{"formula": "Li3Pb", "sg": "Fm-3m", "case": "neutral Pb vacancy, 32-atom cell, Pb-rich", "xc": "MACE-MPA-0 (machine-learned potential)", "formation energy [eV]": 1.19}
{"formula": "rhombohedral ordered ScIn0.5Al0.5O3", "sg": "R3", "case": "neutral Sc_i defect, 40-atom cell, from the pure elements", "xc": "PBEsol", "formation energy [eV]": 1.75}
{"formula": "TaRuSb", "sg": "F-43m", "case": "neutral Sb-on-Ru antisite, 24-atom cell, from the pure elements", "xc": "RPBE", "remark": "doubtful: it includes the strain energy of another functional's geometry", "formation energy [eV]": 8.09}
{"formula": "monoclinic NbO5Ta", "sg": "Pm", "case": "neutral Li_i defect, 28-atom cell, from the pure elements", "xc": "LAK", "remark": "doubtful: it includes the strain energy of another functional's geometry", "formation energy [eV]": -1.68}